Computed values

Within r2SCAN with a full core hole, an O atom (neighbours Ga at 1.88 Å (which has 5 O), Zn at 2.08 Å (4 O), In at 2.12 Å (5 O), Zn at 2.44 Å (5 O)) in amorphous InGaZnO4 (defect-free, quenched sample 7, 1 eV broadening, energy scale calibrated to ZnO's measured peak) (remark: such values missed their lab check; a learned potential made the glass) is found to have an onset of the O K-edge absorption (where the cross-section reaches 0.25 Mb) of 531.79 eV, a centroid of the O K-edge absorption (over 528 to 548 eV) of 538.38 eV, a peak energy of the O K-edge absorption (1st of 2 peaks) of 534.2 eV and a peak energy of the O K-edge absorption (2nd of 2 peaks) of 538.0 eV.